DFT results

Compound  Functional  Remark  Result  experiment
junction between InAs1−xPx (x = 0.3125) and InAs on GaSb(110)  HSE06 + spin-orbit coupling  -  conduction-band edge of InAs above that of InAs0.6875P0.3125 -0.088 eV; valence-band edge of InAs0.6875P0.3125 above that of InAs -0.080 eV; computed band gap E_g of InAs0.6875P0.3125 0.421 eV; computed band gap E_g of InAs 0.253 eV  -
SrSn0.5Ge0.5O3/Ba0.5Ca0.5TiO3 on SrTiO3(001)  a dielectric-dependent hybrid + spin-orbit coupling  this method failed a lab check: barrier for electrons  conduction-band edge of Ba0.5Ca0.5TiO3 above that of SrSn0.5Ge0.5O3 0.331 eV  -
junction between InxGa1−xAs (x = 0.625) and InAs1−xPx (x = 0.9375) on InP(001)  HSE06 + spin-orbit coupling  -  conduction-band edge of InAs0.0625P0.9375 above that of In0.625Ga0.375As 0.348 eV; valence-band edge of In0.625Ga0.375As above that of InAs0.0625P0.9375 0.425 eV; computed band gap E_g of In0.625Ga0.375As 0.536 eV; computed band gap E_g of InAs0.0625P0.9375 1.309 eV  -
junction between AlN and GaN on Al0.125Ga0.875N(0001)  HSE06 + spin-orbit coupling  -  conduction-band edge of GaN above that of AlN -1.370 eV; computed band gap E_g of AlN 5.149 eV; computed band gap E_g of GaN 3.241 eV  the interface of GaN with AlN: conduction band offset = 2.05 eV (in size, (0001) face)
junction between HgxCd1−xSe (x = 0.25) and MgS0.0625Se0.5625Te0.375 on GaSb(001)  HSE06 + spin-orbit coupling  -  conduction-band edge of MgS0.0625Se0.5625Te0.375 above that of Hg0.25Cd0.75Se 1.686 eV; valence-band edge of Hg0.25Cd0.75Se above that of MgS0.0625Se0.5625Te0.375 0.230 eV; computed band gap E_g of Hg0.25Cd0.75Se 0.918 eV; computed band gap E_g of MgS0.0625Se0.5625Te0.375 2.834 eV  -
junction between Ge and Ge1−xSnx (x = 0.125) on Ge(110)  HSE06 + spin-orbit coupling  -  conduction-band edge of Ge0.875Sn0.125 above that of Ge -0.185 eV; valence-band edge of Ge above that of Ge0.875Sn0.125 -0.266 eV; computed band gap E_g of Ge 0.716 eV; computed band gap E_g of Ge0.875Sn0.125 0.266 eV  -
junction between β-(AlxGa1−x)2O3 (x = 0.25) and β-AlGaO3 on β-AlGaO3(001)  a dielectric-dependent hybrid + spin-orbit coupling  -  conduction-band edge of β-AlGaO3 above that of β-Al0.5Ga1.5O3 0.532 eV; computed band gap E_g of β-Al0.5Ga1.5O3 5.659 eV; computed band gap E_g of β-AlGaO3 6.349 eV  -
junction between In0.625Al0.375As0.375Sb0.625 and GaSb on GaSb(001)  HSE06 + spin-orbit coupling  -  conduction-band edge of GaSb above that of In0.625Al0.375As0.375Sb0.625 0.140 eV; valence-band edge of In0.625Al0.375As0.375Sb0.625 above that of GaSb -0.259 eV; computed band gap E_g of In0.625Al0.375As0.375Sb0.625 0.709 eV; computed band gap E_g of GaSb 0.589 eV  -
junction between In0.4375Al0.5625As0.9375P0.0625 and InAs1−xPx (x = 0.5625) on InP(001)  HSE06 + spin-orbit coupling  -  conduction-band edge of InAs0.4375P0.5625 above that of In0.4375Al0.5625As0.9375P0.0625 -0.548 eV; valence-band edge of In0.4375Al0.5625As0.9375P0.0625 above that of InAs0.4375P0.5625 -0.130 eV; computed band gap E_g of In0.4375Al0.5625As0.9375P0.0625 1.575 eV; computed band gap E_g of InAs0.4375P0.5625 0.896 eV  -
junction between Si1−xGex (x = 0.96875) and AlAs on Ge(110)  HSE06 + spin-orbit coupling  this method failed a lab check: barrier for electrons  conduction-band edge of AlAs above that of Si0.03125Ge0.96875 -0.003 eV  -
junction between LaScO3 and BaZrO3 on Ba0.5Pb0.5SnO3(001)  a dielectric-dependent hybrid + spin-orbit coupling  this method failed a lab check: barrier for electrons  conduction-band edge of BaZrO3 above that of LaScO3 -1.198 eV  -
Al0.25Ga0.75As/Al0.75Ga0.25As on Al0.75Ga0.25As(001)  HSE06 + spin-orbit coupling  -  conduction-band edge of Al0.75Ga0.25As above that of Al0.25Ga0.75As 0.073 eV; valence-band edge of Al0.25Ga0.75As above that of Al0.75Ga0.25As 0.298 eV; computed band gap E_g of Al0.25Ga0.75As 1.605 eV; computed band gap E_g of Al0.75Ga0.25As 1.976 eV  -
junction between Hg0.375Mg0.625Se0.0625Te0.9375 and CdTe on CdTe(001)  HSE06 + spin-orbit coupling  -  conduction-band edge of CdTe above that of Hg0.375Mg0.625Se0.0625Te0.9375 0.032 eV; valence-band edge of Hg0.375Mg0.625Se0.0625Te0.9375 above that of CdTe -0.157 eV; computed band gap E_g of Hg0.375Mg0.625Se0.0625Te0.9375 1.391 eV; computed band gap E_g of CdTe 1.266 eV  -
junction between GaAs and InxGa1−xP (x = 0.375) on GaAs(001)  HSE06 + spin-orbit coupling  -  conduction-band edge of In0.375Ga0.625P above that of GaAs 0.225 eV; valence-band edge of GaAs above that of In0.375Ga0.625P 0.422 eV; computed band gap E_g of GaAs 1.304 eV; computed band gap E_g of In0.375Ga0.625P 1.951 eV  -
junction between GaSb and GaAs1−xSbx (x = 0.875) on InAs(001)  HSE06 + spin-orbit coupling  -  conduction-band edge of GaAs0.125Sb0.875 above that of GaSb -0.162 eV; valence-band edge of GaSb above that of GaAs0.125Sb0.875 0.039 eV; computed band gap E_g of GaSb 0.610 eV; computed band gap E_g of GaAs0.125Sb0.875 0.487 eV  -
junction between Ba0.5Pb0.5Hf0.5Ge0.5O3 and BaSnO3 on Ca0.5Pb0.5ZrO3(001)  a dielectric-dependent hybrid + spin-orbit coupling  this method failed a lab check: barrier for electrons  conduction-band edge of BaSnO3 above that of Ba0.5Pb0.5Hf0.5Ge0.5O3 -1.896 eV  -
junction between In0.625Al0.1875Ga0.1875P and AlxGa1−xAs (x = 0.625) on GaAs(001)  HSE06 + spin-orbit coupling  -  conduction-band edge of Al0.625Ga0.375As above that of In0.625Al0.1875Ga0.1875P 0.148 eV; valence-band edge of In0.625Al0.1875Ga0.1875P above that of Al0.625Ga0.375As -0.216 eV; computed band gap E_g of In0.625Al0.1875Ga0.1875P 2.024 eV; computed band gap E_g of Al0.625Ga0.375As 1.955 eV  -
junction between GaAs1−xSbx (x = 0.1875) and InxGa1−xAs (x = 0.1875) on GaAs0.8125Sb0.1875(001)  HSE06 + spin-orbit coupling  -  conduction-band edge of In0.1875Ga0.8125As above that of GaAs0.8125Sb0.1875 -0.167 eV; valence-band edge of GaAs0.8125Sb0.1875 above that of In0.1875Ga0.8125As 0.205 eV; computed band gap E_g of GaAs0.8125Sb0.1875 0.935 eV; computed band gap E_g of In0.1875Ga0.8125As 0.972 eV  -
BaZrO3/PbHfO3 on BaZrO3(001)  a dielectric-dependent hybrid + spin-orbit coupling  this method failed a lab check: barrier for electrons  conduction-band edge of PbHfO3 above that of BaZrO3 -1.298 eV  -
junction between In0.4375Ga0.5625As0.125P0.875 and GaAs on GaAs(001)  HSE06 + spin-orbit coupling  -  conduction-band edge of GaAs above that of In0.4375Ga0.5625As0.125P0.875 -0.140 eV; valence-band edge of In0.4375Ga0.5625As0.125P0.875 above that of GaAs -0.368 eV; computed band gap E_g of In0.4375Ga0.5625As0.125P0.875 1.812 eV; computed band gap E_g of GaAs 1.304 eV  -
junction between ZnxCd1−xS (x = 0.25) and ZnxMg1−xS (x = 0.0625) on Zn0.25Cd0.75S(001)  HSE06 + spin-orbit coupling  -  conduction-band edge of Zn0.0625Mg0.9375S above that of Zn0.25Cd0.75S 1.180 eV; valence-band edge of Zn0.25Cd0.75S above that of Zn0.0625Mg0.9375S 0.797 eV; computed band gap E_g of Zn0.25Cd0.75S 2.310 eV; computed band gap E_g of Zn0.0625Mg0.9375S 4.286 eV  -
junction between InxGa1−xAs (x = 0.75) and InxAl1−xP (x = 0.875) on InP(001)  HSE06 + spin-orbit coupling  -  conduction-band edge of In0.875Al0.125P above that of In0.75Ga0.25As 0.595 eV; valence-band edge of In0.75Ga0.25As above that of In0.875Al0.125P 0.530 eV; computed band gap E_g of In0.75Ga0.25As 0.448 eV; computed band gap E_g of In0.875Al0.125P 1.573 eV  -
junction between AlxGa1−xN (x = 0.4375) and AlxGa1−xN (x = 0.6875) on Al0.6875Ga0.3125N(0001)  HSE06 + spin-orbit coupling  -  conduction-band edge of Al0.6875Ga0.3125N above that of Al0.4375Ga0.5625N 0.337 eV; computed band gap E_g of Al0.4375Ga0.5625N 4.223 eV; computed band gap E_g of Al0.6875Ga0.3125N 4.749 eV  -
Sr0.5Ca0.5TiO3/KNbO3 on YScO3(001)  a dielectric-dependent hybrid + spin-orbit coupling  this method failed a lab check: barrier for electrons  conduction-band edge of KNbO3 above that of Sr0.5Ca0.5TiO3 -0.789 eV  -
junction between InxGa1−xN (x = 0.125) and AlxGa1−xN (x = 0.0625) on GaN(0001)  HSE06 + spin-orbit coupling  -  conduction-band edge of Al0.0625Ga0.9375N above that of In0.125Ga0.875N 0.410 eV; computed band gap E_g of In0.125Ga0.875N 2.746 eV; computed band gap E_g of Al0.0625Ga0.9375N 3.346 eV  -
junction between YInO3 and LaScO3 on LaScO3(001)  a dielectric-dependent hybrid + spin-orbit coupling  this method failed a lab check: barrier for electrons  conduction-band edge of LaScO3 above that of YInO3 1.302 eV  -
junction between InP and InAs1−xPx (x = 0.8125) on GaAs0.375Sb0.625(110)  HSE06 + spin-orbit coupling  -  conduction-band edge of InAs0.1875P0.8125 above that of InP -0.052 eV; valence-band edge of InP above that of InAs0.1875P0.8125 -0.083 eV; computed band gap E_g of InP 1.263 eV; computed band gap E_g of InAs0.1875P0.8125 1.129 eV  -
junction between InxAl1−xP (x = 0.375) and InxGa1−xAs (x = 0.0625) on GaAs(110)  HSE06 + spin-orbit coupling  -  conduction-band edge of In0.0625Ga0.9375As above that of In0.375Al0.625P -0.159 eV; valence-band edge of In0.375Al0.625P above that of In0.0625Ga0.9375As -0.830 eV; computed band gap E_g of In0.375Al0.625P 2.192 eV; computed band gap E_g of In0.0625Ga0.9375As 1.203 eV  -
junction between ZnSe1−xTex (x = 0.1875) and ZnxMg1−xSe (x = 0.75) on GaAs(001)  HSE06 + spin-orbit coupling  -  conduction-band edge of Zn0.75Mg0.25Se above that of ZnSe0.8125Te0.1875 -0.033 eV; valence-band edge of ZnSe0.8125Te0.1875 above that of Zn0.75Mg0.25Se 0.570 eV; computed band gap E_g of ZnSe0.8125Te0.1875 2.006 eV; computed band gap E_g of Zn0.75Mg0.25Se 2.543 eV  -
junction between InxGa1−xAs (x = 0.4375) and In0.5625Ga0.4375As0.75P0.25 on GaAs(110)  HSE06 + spin-orbit coupling  -  conduction-band edge of In0.5625Ga0.4375As0.75P0.25 above that of In0.4375Ga0.5625As 0.057 eV; valence-band edge of In0.4375Ga0.5625As above that of In0.5625Ga0.4375As0.75P0.25 0.088 eV; computed band gap E_g of In0.4375Ga0.5625As 0.804 eV; computed band gap E_g of In0.5625Ga0.4375As0.75P0.25 0.948 eV  -
junction between InxGa1−xSb (x = 0.125) and AlAs1−xSbx (x = 0.75) on AlAs0.25Sb0.75(001)  HSE06 + spin-orbit coupling  -  conduction-band edge of AlAs0.25Sb0.75 above that of In0.125Ga0.875Sb 0.302 eV; valence-band edge of In0.125Ga0.875Sb above that of AlAs0.25Sb0.75 0.681 eV; computed band gap E_g of In0.125Ga0.875Sb 0.491 eV; computed band gap E_g of AlAs0.25Sb0.75 1.473 eV  -
junction between InAs and AlAs1−xSbx (x = 0.8125) on InAs(110)  HSE06 + spin-orbit coupling  -  conduction-band edge of AlAs0.1875Sb0.8125 above that of InAs 1.319 eV; valence-band edge of InAs above that of AlAs0.1875Sb0.8125 -0.123 eV; computed band gap E_g of InAs 0.300 eV; computed band gap E_g of AlAs0.1875Sb0.8125 1.496 eV  -